Calculated properties

orthorhombic ordered RbBr₀.₅Cl₂.₅ (Pmc2₁) | r²SCAN+rVV10 | shear modulus 6 GPa | Young's modulus 16 GPa
KBO2 (R-3c), wavelength: 200, thickness: 1200, diameter: 40, bias: 3, gap: HSE06, bands: semilocal | a photodiode's simulation (drift-diffusion, with HSE06's gap and AMSET on r²SCAN's bands) | photodiode bandwidth 0.30 GHz | quantum efficiency at 200 nm 1 % | bandwidth-efficiency product 0.00 GHz | saturation current density 70.4 A/cm²